Computed values

4H-SiC (space group P63mc), B on Si's site next to Mg on Si's site, 4H polytype, charge -1, C1 symmetry by HSE06 at r2SCAN's lattice (remark: the ground state's spin is unsure) → minimum B-C bond distance at the defect site 1.672 Å